First-principles data

r2SCAN meta-GGA run on AlN in #216, [110] tensile deformation with full transverse and shear relaxation finished: distance between the Al-N neighbours that the load stretches most (at 0% tensile strain) = 1.891 Å, distance between the Al-N neighbours that the load stretches most (at 1% tensile strain) = 1.897 Å, distance between the Al-N neighbours that the load stretches most (at 2.5% tensile strain) = 1.906 Å, distance between the Al-N neighbours that the load stretches most (at 5% tensile strain) = 1.922 Å, distance between the Al-N neighbours that the load stretches most (at 7.5% tensile strain) = 1.938 Å, distance between the Al-N neighbours that the load stretches most (at 10% tensile strain) = 1.954 Å